* Au14CuGe (space group #38): r²SCAN a-axis lattice constant 9.488 Å, unit-cell edge length b 6.077 Å, c-axis length 9.572 Å